[r2SCAN meta-GGA] Al₄LaNi₂Zn [Immm]: electric field gradient Vzz at Al = 1.94 ×10²¹ V/m², Al-site field-gradient asymmetry parameter = 0.93, magnitude of the Al quadrupole coupling constant = 6.89 MHz, Al NQR frequency ν_NQR (highest line) = 1.84 MHz
[r2SCAN+rVV10] C₂₄H₁₆HgMn₂N₄S₆Sb₂ [P1̄]: electric field gradient Vzz at Mn = 3.01 ×10²¹ V/m², Mn-site field-gradient asymmetry parameter = 0.73, magnitude of the Mn quadrupole coupling constant = 24.0 MHz, Mn NQR frequency ν_NQR (highest line) = 6.65 MHz, electric field gradient Vzz at Sb = -32.1 ×10²¹ V/m², Sb-site field-gradient asymmetry parameter = 0.45
[r2SCAN meta-GGA] Fe₇N₂Sn [P4/mmm]: electric field gradient Vzz at Sn = 3.21 ×10²¹ V/m², Sn-site field-gradient asymmetry parameter = 0.00, electric field gradient Vzz at N = -0.06 ×10²¹ V/m², N-site field-gradient asymmetry parameter = 0.00, magnitude of the N quadrupole coupling constant = 0.029 MHz, N NQR frequency ν_NQR (highest line) = 0.022 MHz
[r2SCAN meta-GGA] CFe₂Ge₂La₂ [C2/m]: electric field gradient Vzz at La = -4.48 ×10²¹ V/m², La-site field-gradient asymmetry parameter = 0.72, magnitude of the La quadrupole coupling constant = 22.3 MHz, La NQR frequency ν_NQR (highest line) = 4.52 MHz, electric field gradient Vzz at Fe = -4.40 ×10²¹ V/m², Fe-site field-gradient asymmetry parameter = 0.51
[r2SCAN meta-GGA] Cr₂Mn₇Zr₃ [R3̄m]: electric field gradient Vzz at Cr = -3.68 ×10²¹ V/m², Cr-site field-gradient asymmetry parameter = 0.00, magnitude of the Cr quadrupole coupling constant = 13.4 MHz, Cr NQR frequency ν_NQR (highest line) = 6.68 MHz
[r2SCAN meta-GGA] Mg₄MnPt₅ [P4/mmm]: electric field gradient Vzz at Mn = -2.21 ×10²¹ V/m², Mn-site field-gradient asymmetry parameter = 0.00, magnitude of the Mn quadrupole coupling constant = 17.6 MHz, Mn NQR frequency ν_NQR (highest line) = 5.29 MHz
[r2SCAN meta-GGA] RhSn₈Sr₂ [P4/mmm]: electric field gradient Vzz at Sr = 1.17 ×10²¹ V/m², Sr-site field-gradient asymmetry parameter = 0.00, magnitude of the Sr quadrupole coupling constant = 8.66 MHz, Sr NQR frequency ν_NQR (highest line) = 1.44 MHz
[r2SCAN meta-GGA] NdOSbZn [P4/nmm]: electric field gradient Vzz at Zn = -1.03 ×10²¹ V/m², Zn-site field-gradient asymmetry parameter = 0.00, magnitude of the Zn quadrupole coupling constant = 3.04 MHz, Zn NQR frequency ν_NQR (highest line) = 0.912 MHz, electric field gradient Vzz at Sb = 4.14 ×10²¹ V/m², Sb-site field-gradient asymmetry parameter = 0.00